[r2SCAN+D3(BJ)] SnHf2Se6 [P-31m, No. 162], two-dimensional structure, 3 layers thick: ionization energy = 6.1 eV
[PBEsol] Cu2CaO3 [Pmmn, No. 59], (100) slab, t_film = 8.1 Å: surface energy = 0.6 J/m2
[PBEsol] Nb5Ta2 [I4/mmm, No. 139], neutral vacant Nb site (Va_{Nb}) (site 3 of 3), 35-atom cell, Nb-rich growth conditions: defect formation energy = 3.0 eV
[r2SCAN] UNI, neutral vacant U site (Va_{U}) in a sheet, 24-atom host supercell (remark: doubtful): density of states within about 0.4 eV of the Fermi level = 0.481 states/eV per atom, spin polarisation near the Fermi level = 99.64 %
[r2SCAN] Mn2CaAs2 [P-3m1, No. 164], As-site Si (Si_{As}), 1 out of 12: lattice constant a = 4.200 Å, lattice constant c = 7.008 Å, mean distance from the doped site to its 4 nearest neighbours = 2.504 Å, change in volume per atom = -0.575 %
[HSE06] BiGaSr4 [C2/c, No. 15], Bi-site Pb (Pb_{Bi}), 1 out of 4: density of states within about 0.4 eV of the Fermi level = 0.532 states/eV per atom
[MACE-MPA-0 (machine-learned potential)] Pb4Sn2S2TeSe3 [Amm2]: volume = 30 Å³/atom
[PBEsol] Ag3Co5 [P1, No. 1], Ag-site Au (Au_{Ag}) (next to 6 Ag and 6 Co), 1 out of 12: lattice constant a = 2.632 Å, lattice constant b = 4.590 Å, lattice constant c = 8.940 Å, mean distance from the doped site to its 12 nearest neighbours = 2.677 Å, change in volume per atom = 0.190 %
[r2SCAN] V4Ru4Ni5 [I4/m], (100) surface, 9.2 Å film: work function = 4.3 eV
[r2SCAN] Ti2Nb2C3 [C2/m]: lattice constant a = 10.19 Å, lattice constant b = 3.117 Å, lattice constant c = 5.384 Å, density = 6.256 g/cm³, mean distance to the nearest neighbour = 2.129 Å, β of the conventional cell = 99.55 °
[r2SCAN] InB4PSb4 [I-4, No. 82]: lattice constant a = 8.445 Å, lattice constant c = 5.366 Å
[PBEsol] Ni2Pt [Cmcm, No. 63], (010) slab, t_film = 11.0 Å: density of states within about 0.2 eV of the Fermi level = 1.493 states/eV per atom, largest spin moment on one atom = 0.795 μB